DFT results

Co12Ag3Pd (space group P-6m2) was studied in PBEsol+DMFT, where its largest local d moment surviving at long times in the paramagnet equals 1.010 μB, its maximum instantaneous local moment of a d shell equals 1.681 μB and its quasiparticle mass renormalisation equals 2.591. Within r²SCAN+D3(BJ), NaNbS2 (space group P-6m2) (-3% biaxial strain in the (0001) plane) is found to have a calculated electronic band gap of 0.81 eV. C8H12Cl4N4O2V2 (space group P-1) (at a pressure of 0.5 GPa) was studied in HSE06+D3, where its calculated electronic band gap equals 4.13 eV. Within DFT-PBEsol, ordered Ba0.5SrCa0.5SnTiO6 (space group R3m) is found to have a hole effective mass (harmonic mean over directions) of 1.162 m_0. Within DFT (r2SCAN), CoNi3 (space group P-6m2) ((0001) in-plane biaxial strain of +0.5%) is found to have an average volume per atom of 10.7 Å^3/atom. Within DFT (LDA), SnMgSeTe (space group P63mc) is found to have a calculated smallest direct gap of 1.147 eV. Within evGW0@r²SCAN, TlVF8 (space group Amm2) (+2% axial strain in the [001] direction) is found to have a calculated electronic band gap of 4.60 eV. HfVO4 (space group C2/m) ((001) in-plane biaxial strain of +2.4%) was studied in DFT (r2SCAN) (remark: doubtful), where its electron effective mass m* equals 4.45 m_0. MnO2 (space group Pnnm) was studied in LDA+U, where its net magnetic moment μ equals 0.00 Bohr magnetons per atom. Within B1WC, Cd2MgSSe2 (space group P-3m1) is found to have an average volume per atom of 20.7 Å^3/atom. Within vdW-DF3-opt2, As4GeS8 (space group F-43m) is found to have an average volume per atom of 22.5 Å^3/atom. Within DFT-PBEsol, CaGeTe2O8 (space group R-3m) is found to have a D(E) averaged from about 0.4 eV below to about 0.4 eV above EF of 0.223 states/eV per atom.